{"formula": "adsorbed Al(N(CH3)2)F on NiAl(110) with mixed Al/Ni termination", "xc": "rev-vdW-DF2", "remark": "this method missed its lab check", "formation energy (against Al(s), CH4(g), NH3(g), HF(g) and H2(g)) [eV]": -1.51}
{"formula": "Mo((CH3)3CN)2(CH3NCH2)(N(CH3)2) adsorbed on Si-terminated hexagonal MoSi2(10-11)", "xc": "RPBE//rev-vdW-DF2", "remark": "the same calculation in rev-vdW-DF2 missed its lab check", "formation energy (against Mo(s), CH4(g), NH3(g) and H2(g)) [eV]": 13.81}
{"formula": "single F-for-O substitution in an amorphous oxide with cation composition In:Ga:Zn = 3:2:1", "case": "where the host O had bonds of 2.00 Å to Ga and 2.15, 2.17 and 2.23 Å to In, Fermi level at the bottom of the conduction band, with respect to 1/2 F2 and 1/2 O2", "xc": "r2SCAN", "remark": "a learned potential made the glass; not checked against measurements; one site in one model", "formation energy (charge +1) [eV]": -1.34}
{"formula": "CHCHO adsorbed on Co(0001)", "xc": "optB88-vdW//rev-vdW-DF2", "remark": "the same calculation in rev-vdW-DF2 missed its lab check", "formation energy (against CH4(g), H2O(g) and H2(g)) [eV]": 2.26}
{"formula": "TiHNCl on the mixed nitrogen/titanium-terminated TiN (100) surface", "xc": "r²SCAN+rVV10//rev-vdW-DF2", "remark": "the same calculation in rev-vdW-DF2 missed its lab check", "formation energy (against Ti(s), HCl(g), NH3(g) and H2(g)) [eV]": -3.07}
{"formula": "SiHCl2 adsorbed on the Cu(111) surface", "xc": "r²SCAN+rVV10//rev-vdW-DF2", "remark": "the same calculation in rev-vdW-DF2 missed its lab check", "formation energy (against HCl(g), SiH4(g) and H2(g)) [eV]": -2.58}
{"formula": "H adatom on Ir(111) precovered with 7.8 O atoms per nm²", "case": "slab cell with a surface area of 1.03 nm²", "xc": "rev-vdW-DF2", "remark": "this method missed its lab check on clean surfaces", "formation energy (against H2(g)) [eV]": -0.09, "change in adsorption energy from the clean surface (positive if weaker) [eV]": 0.41}
{"formula": "F on O's site in amorphous Ga2O3", "case": "at an O site originally bonded to Ga at 1.81 Å, Ga at 1.87 Å, Ga at 1.92 Å, Fermi level at the conduction band minimum, against ½F2 and ½O2", "xc": "HISS", "remark": "a learned potential made the glass; not checked against measurements; one site in one model; includes a lasting rearrangement of the glass", "formation energy (charge -1) [eV]": 0.00}
{"formula": "self-trapped-hole peroxide state (q = +2) in low-density amorphous InGaZnO4 (ρ = 5.53 g/cm³)", "case": "mean over sites at the VBM, electron chemical potential at the CBM, referenced to the defect-free host film", "xc": "DD-PBE0", "remark": "a learned potential made the glass; not checked against measurements, and a related check on crystals missed", "formation energy (charge +2) [eV]": 4.54}
{"formula": "SiH3SiHSiH3* on Si-terminated C54-TiSi2(111) precovered with 8.8 Si*/nm²", "case": "slab cell with a surface area of 1.36 nm²", "xc": "optB88-vdW//rev-vdW-DF2", "remark": "the same calculation in rev-vdW-DF2 missed its lab check on clean surfaces", "formation energy (against SiH4(g) and H2(g)) [eV]": -0.85, "change in adsorption energy from the clean surface (positive if weaker) [eV]": -0.16}
{"formula": "+2 charge state of a peroxide created by self-trapping of holes in a-In-Zn-O (In-to-Zn ratio of 5 to 1)", "case": "in a few-Å radius around an O site at the VB edge (original nearest neighbors Zn 1.87 Å, Zn 1.88 Å, In 2.07 Å), E_F at the CB edge, perfect film as reference", "xc": "r2SCAN", "remark": "a learned potential made the glass; not checked against measurements, and a related check on crystals missed; one site in one model; the holes would rather be in the valence band", "formation energy (charge +2) [eV]": 1.98}
{"formula": "HCO adsorbed on Rh(111) precovered with 4.0 CHC per nm²", "case": "1.01 nm² cell", "xc": "optB88-vdW//rev-vdW-DF2", "remark": "the same calculation in rev-vdW-DF2 missed its lab check on clean surfaces; the surface itself rearranges; the layer rearranges into a lower form than its reference", "formation energy (against CH4(g), H2O(g) and H2(g)) [eV]": 1.22}